Q: What does harmonic transition-state theory on optB88-vdW//rev-vdW-DF2 give for the dissociation of adsorbed BI into adsorbed B and I on Mo(111) (remark: the same calculation in rev-vdW-DF2 missed its lab check on barriers; no saddle, as the path falls straight to the products; a reactant or product has no intact minimum)?
A: The log10 of the reverse rate constant in s⁻¹ at 300 °C, per site at unit coverages is -35.5.